CaLa₄Mo₂O₁₂ (C2/m, #12) was studied in r2SCAN+U, where its B_0 equals 126 GPa.
Within r2SCAN meta-GGA, Sr₅Bi₃O₁₂ (P-1, #2) is found to have a B_0 of 112 GPa.